Calculated properties

* gaseous Rh(OH)2, name: dihydroxorhodium: ωB97M-V//ωB97X-D3(BJ) (remark: the doublet is spin-contaminated, so the true gap may differ much) ΔEel(quartet → doublet) 0.28 eV